| Compound | System | Method | Remark | Result |
|---|---|---|---|---|
| amorphous In-Ga-Zn-O (In:Ga:Zn = 3:1:1) | O atom (bonded to 3 In and 1 Zn; 2.97 Å from the defect) at an O vacancy holding one H (charge -1; as H on metal; the missing O was bonded to 2 In and 2 Zn; nearest metals Ga at 1.6 Å, In at 1.6 Å, Zn at 2.1 Å, Ga at 3.2 Å and Zn at 3.4 Å) | LAK on r2SCAN geometries | such values missed their lab check; a learned potential made the glass; it may ionize in a larger cell; metals trap two of the electrons, and in HSE06 such forms are almost never as stable as charge +1 | ¹⁷O C_Q 2.63 MHz |
| amorphous In-Zn oxide (In:Zn = 2:1) | O atom (bonded to 3 In; 3.10 Å from the defect) at interstitial H (charge -1; as H on metal; nearest metals In at 1.9 Å, In at 2.1 Å, In at 3.6 Å, In at 3.7 Å and In at 3.8 Å) | HSE06 on r2SCAN geometries | such values missed their lab check; a learned potential made the glass; usually not the lowest form at this charge | ¹⁷O C_Q 4.10 MHz |
| amorphous InZnO_x (In/Zn = 1/3) | O atom (bonded to 2 In and 2 Zn; 2.90 Å from the defect) at an O vacancy holding one H (charge -1; as H on metal; the missing O was bonded to 1 In and 3 Zn; nearest metals Zn at 1.9 Å, Zn at 2.0 Å, Zn at 2.1 Å, In at 2.1 Å and Zn at 3.0 Å) | r²SCAN | such values missed their lab check; a learned potential made the glass; it may ionize in a larger cell; metals trap two of the electrons, and in HSE06 such forms are almost never as stable as charge +1 | ¹⁷O C_Q -2.64 MHz; EFG tensor asymmetry 0.79 |
| a-InGaZnO₄ (low density, 5.24 g/cc) | O atom (bonded to 2 In and 2 Ga at 1.84 to 2.44 Å), defect-free, quenched sample 8 | r²SCAN | such values missed their lab check; a learned potential made the glass | ¹⁷O C_Q 3.68 MHz; EFG tensor asymmetry 0.33 |